Computed values

[HISS] N on O's site in amorphous Ga-Zn oxide (Ga:Zn = 1:1), at an O site originally bonded to Ga at 1.80 Å, Zn at 1.85 Å, Zn at 1.96 Å (remark: a learned potential made the glass; not checked against measurements, and a related check on crystals missed; a single hole may be bound too weakly; one site in one model): (0/+) defect level below the bottom of the conduction band = 2.08 eV, (−/0) defect level below the bottom of the conduction band = 1.26 eV, (0/+) defect level above the top of the valence band = 1.91 eV, (−/0) defect level above the top of the valence band = 2.73 eV
[r2SCAN] an O vacancy in amorphous In-Ga-Zn oxide (In:Ga:Zn = 1:1:2), 162-atom sample no. 1 (remark: a learned potential made the glass; not checked against measurements; the RPA puts such levels lower in energy; corrected for the glass's own relaxation): +2/0 transition level depth below the conduction band edge, from the global-minimum site of each charge state = -0.15 eV
[r2SCAN] Cl_O in low-density a-InGaZnO4 (4.75 g/cm³), at an O site originally bonded to Ga at 1.82 Å, In at 2.06 Å, In at 2.11 Å (remark: a learned potential made the glass; not checked against measurements; one site in one model; the ion has left its site, so it's more like an interstitial near a neutral vacancy; a lower form of another sort isn't counted): (−/+) defect level below the bottom of the conduction band = -0.08 eV
[DD-PBE0] interstitial O in amorphous In-Ga-Zn oxide (In:Ga:Zn = 1:4:1), at a site where it rests at charge 0 as a peroxide ion, with O bonded to Zn at 1.96 Å, Ga at 2.08 Å, and O bonded to Ga at 1.88 Å, Zn at 2.08 Å (remark: a learned potential made the glass; not checked against measurements, and a related check on crystals missed; a single hole may be bound too weakly; one site in one model): (−/0) defect level below the bottom of the conduction band = 0.99 eV, (2−/−) defect level below the bottom of the conduction band = 1.60 eV, (−/0) defect level above the top of the valence band = 3.18 eV, (2−/−) defect level above the top of the valence band = 2.56 eV